At the DFT-r2SCAN level, WIr4Ag3 [No. 139] shows a K0 of 223 GPa. According to DFT-HSE06, NbRuFeIn [No. 216] has a K0 of 219 GPa.